DFT results

Compound  Symmetry  Theory  Result
Ca6Ag3Si5  #8  r²SCAN  Ag 4d PDOS per atom integrated over occupied states 9.8; occupied Ag 4d band center relative to the Fermi level -5.16 eV; Si 3p PDOS per atom integrated over occupied states 3.8; occupied Si 3p band center relative to the Fermi level -2.29 eV
Zr2Ni3Si  P63/mmc  r²SCAN  Zr 4d PDOS per atom integrated over occupied states 3.2; occupied Zr 4d band center relative to the Fermi level -2.67 eV; Ni 3d PDOS per atom integrated over occupied states 8.8; occupied Ni 3d band center relative to the Fermi level -2.46 eV; Si 3p PDOS per atom integrated over occupied states 3.2; occupied Si 3p band center relative to the Fermi level -4.07 eV